With HSE, we obtain for argyrodite-type Ag8SiS6 [Pna2_1, No. 33] an E_f of -0.30 eV atom⁻¹.
Calculations on YbIn3 [Pm-3m, No. 221] with r²SCAN, corrected for spin-orbit coupling yield an E_f of -0.49 eV atom⁻¹.
Calculations on CsGdCdSe3 [Cmcm] with optB86b-vdW yield an E_f of -1.42 eV atom⁻¹.
Calculations on Ta2NiS5 [Cmcm] with rev-vdW-DF2 yield an E_f of -0.99 eV atom⁻¹.
With r²SCAN, we obtain for YNiAl2 [Cmcm, No. 63] an E_f of -0.69 eV atom⁻¹.
Calculations on α-SnO [P4/nmm] with r²SCAN+D4 yield an E_f of -1.40 eV atom⁻¹. Measurements on it find a formation enthalpy of -285.8 kJ/mol (romarchite).
Calculations on monazite-type strontium chromate(VI) with vdW-DF-cx yield an E_f of -2.51 eV atom⁻¹. When SrCrO4 (P21/c) is measured, the formation enthalpy is -1435 kJ/mol (monoclinic).
Calculations on alpha-titanium silicocarbide with GGA-PBE yield an E_f of -0.84 eV atom⁻¹.